{"compound": "the reaction AlH2(Me-amd)* → AlH(Me-amd)* + H* on Al/Ir-terminated IrAl(110)", "system": "Me-amd: N,N'-dimethylacetamidinate", "method": "r2SCAN+rVV10//rev-vdW-DF2", "remark": "the same calculation in rev-vdW-DF2 missed its lab check; a bond is so stretched that an adsorbate may be little more than its pieces", "activation barrier from the adsorbed reactant [eV]": 0.18}
{"compound": "COOH* → CO₂* + H* on Cu(111)", "method": "rev-vdW-DF2", "remark": "this method missed its lab check", "activation barrier from the adsorbed reactant [eV]": 1.23}
{"compound": "decomposition of surface-bound MoO₂Br₂ to surface-bound MoO₂Br and Br on Mo(110) with 7.1 coadsorbed CH₃ per nm²", "system": "1.12 nm² cell", "method": "r2SCAN+rVV10//rev-vdW-DF2", "remark": "the same calculation in rev-vdW-DF2 missed its lab check on clean surfaces' barriers; only an estimate, as no saddle converged", "activation barrier from the adsorbed reactant [eV]": 0.67, "energy of the transition state relative to the gas-phase reactant [eV]": -3.07, "energy of the transition state less that on the clean surface, both relative to the gas [eV]": 2.68}
{"compound": "reaction AlH(acac)* → Al(acac)* + H* on Ru(0001)", "system": "acac: acetylacetonate", "method": "RPBE//rev-vdW-DF2", "remark": "the top lies below the separated reactants or products", "activation barrier from the adsorbed reactant [eV]": 0.09}
{"compound": "MoNCl₂(ad) → MoNCl(ad) + Cl(ad) on β-Mo₂N(001) (Mo/N-terminated)", "method": "optB88-vdW//rev-vdW-DF2", "remark": "the same calculation in rev-vdW-DF2 missed its lab check", "activation barrier from the adsorbed reactant [eV]": 0.39}
{"compound": "SiCl₂N(CH₃)₂(ads) → SiClN(CH₃)₂(ads) + Cl(ads) on Si-terminated tetragonal MoSi₂(112)", "method": "optB88-vdW//rev-vdW-DF2", "remark": "the same calculation in rev-vdW-DF2 missed its lab check", "activation barrier from the adsorbed reactant [eV]": 0.24}
{"compound": "the reaction SiBrCH3* → CH3* + SiBr* on Si-terminated Mo3Si(110)", "method": "optB88-vdW//rev-vdW-DF2", "remark": "the same calculation in rev-vdW-DF2 missed its lab check", "activation barrier from the adsorbed reactant [eV]": 1.35}
{"compound": "the reaction Ti(N(CH3)2)N* → TiN* + N(CH3)2* on N/Ti-terminated TiN(100)", "method": "optB88-vdW//rev-vdW-DF2", "remark": "the same calculation in rev-vdW-DF2 missed its lab check", "activation barrier from the adsorbed reactant [eV]": 1.84}
{"compound": "CHNH(a) → HCN(a) + H(a) on the Al-terminated (110) face of Al₃Ta", "method": "RPBE//rev-vdW-DF2", "activation barrier from the adsorbed reactant [eV]": 1.84}
{"compound": "the reaction SiF2I* → SiFI* + F* on Si-terminated NbSi2(10-12)", "method": "rev-vdW-DF2", "remark": "this method missed its lab check", "activation barrier from the adsorbed reactant [eV]": 0.57}
{"compound": "CCH₂CHCCCH₂CHC* → CCHCH₂CCCHCHC* + H* on Ir(111)", "method": "RPBE//rev-vdW-DF2", "activation barrier from the adsorbed reactant [eV]": 0.92}
{"compound": "HCOOH* → HCO* + OH* on CO-precovered Rh(111) (6.0 CO/nm²)", "system": "1.01 nm² cell", "method": "rev-vdW-DF2", "remark": "this method missed its lab check on clean surfaces' barriers; the barrier may be too high, as the path starts above the reactants' lowest state", "activation barrier from the adsorbed reactant [eV]": 0.78, "reverse activation barrier from the separately adsorbed products [eV]": 0.62}
{"compound": "loss of one N atom from adsorbed CH₃C(CH₂)N to the surface, forming CH₃CCH₂* and N*, on Al-terminated CuAl₂(001) (θ phase)", "method": "RPBE//rev-vdW-DF2", "activation barrier from the adsorbed reactant [eV]": 1.08}
{"compound": "the reaction CH2CC* → CH2C* + C* on Al-terminated Al3Ti(110)", "method": "RPBE//rev-vdW-DF2", "remark": "the saddle has no imaginary mode on a rigid slab", "activation barrier from the adsorbed reactant [eV]": 1.16}
{"compound": "dissociation of adsorbed CH₃Cl into adsorbed CH₃ and an adsorbed Cl atom on Si-terminated IrSi(011) (axes b < a < c)", "method": "optB88-vdW//rev-vdW-DF2", "remark": "the same calculation in rev-vdW-DF2 missed its lab check", "activation barrier from the adsorbed reactant [eV]": 0.67, "energy of the transition state relative to the gas-phase reactant [eV]": 0.18}
{"compound": "SiH₂I₂(ads) → SiH₂I(ads) + I(ads) on Si-terminated tetragonal WSi₂(112)", "method": "rev-vdW-DF2", "remark": "this method missed its lab check", "activation barrier from the adsorbed reactant [eV]": 0.16, "energy of the transition state relative to the gas-phase reactant [eV]": -0.47}
{"compound": "C₂H₅* → CH₃* + CH₂* on Al/Rh-terminated RhAl(110)", "method": "optB88-vdW//rev-vdW-DF2", "remark": "the same calculation in rev-vdW-DF2 missed its lab check", "activation barrier from the adsorbed reactant [eV]": 1.41}
{"compound": "CHCC* → CH* + C2* on Ni(111)", "method": "r2SCAN+rVV10//rev-vdW-DF2", "remark": "the same calculation in rev-vdW-DF2 missed its lab check", "activation barrier from the adsorbed reactant [eV]": 1.20}
{"compound": "surface reaction Ta(NH₃)F₂* → TaF₂* + NH₃* on the N termination of ε-phase TaN(101̄1)", "method": "optB88-vdW//rev-vdW-DF2", "remark": "the same calculation in rev-vdW-DF2 missed its lab check; the barrier may be too low, as DFT didn't follow the whole path", "activation barrier from the adsorbed reactant [eV]": 0.41}
{"compound": "CH₂C* → CHC* + H* on Pt(111)", "method": "r2SCAN+rVV10//rev-vdW-DF2", "remark": "the same calculation in rev-vdW-DF2 missed its lab check", "activation barrier from the adsorbed reactant [eV]": 1.52}
{"compound": "CH₃CH(CH₂)NC(CH₃)O* → CH₃CH(CH)NC(CH₃)O* + H* on Co(0001)", "method": "RPBE//rev-vdW-DF2", "activation barrier from the adsorbed reactant [eV]": 0.51}
{"compound": "elementary step SiH₄* → SiH₃* + H* over the silicon-terminated (021) facet of C49-phase TiSi₂ (axis convention a < c < b)", "method": "r2SCAN+rVV10//rev-vdW-DF2", "remark": "the same calculation in rev-vdW-DF2 missed its lab check", "activation barrier from the adsorbed reactant [eV]": 0.06, "energy of the transition state relative to the gas-phase reactant [eV]": -0.16}
{"compound": "*AlHCl₂ → *AlHCl + *Cl on the Al/Sc-terminated Al₃Sc(111) facet", "method": "r2SCAN+rVV10//rev-vdW-DF2", "remark": "the same calculation in rev-vdW-DF2 missed its lab check", "activation barrier from the adsorbed reactant [eV]": 0.04, "energy of the transition state relative to the gas-phase reactant [eV]": -1.75}
{"compound": "the reaction Al(iPr-amd)(CH3)* → Al(iPr-amd)* + CH3* on Al/Ni-terminated NiAl(110)", "system": "iPr-amd: N,N'-diisopropylacetamidinate", "method": "rev-vdW-DF2", "remark": "this method missed its lab check", "activation barrier from the adsorbed reactant [eV]": 0.70}
{"compound": "surface reaction Pt(CO)_ad → Pt_ad + CO_ad on PtSi(011) (Si-terminated, b < a < c axis convention)", "method": "rev-vdW-DF2", "remark": "this method missed its lab check", "activation barrier from the adsorbed reactant [eV]": 1.52}
{"compound": "reaction Co(CH3CH(CH2)CH3)(tmeda)Cl* → Co(tmeda)Cl* + CH3CH(CH2)CH3* on Al/Co-terminated CoAl(110)", "system": "tmeda: tetramethylethylenediamine", "method": "rev-vdW-DF2", "remark": "this method missed its lab check; a bond is so stretched that an adsorbate may be little more than its pieces; the barrier may be far too high, as the path may not begin at the reactant's lowest pose", "activation barrier from the adsorbed reactant [eV]": 0.70}
{"compound": "AlH(N(CH₃)₂)* → AlH* + N(CH₃)₂* on the Al-terminated RuAl(100) surface", "method": "optB88-vdW//rev-vdW-DF2", "remark": "the same calculation in rev-vdW-DF2 missed its lab check", "activation barrier from the adsorbed reactant [eV]": 1.05}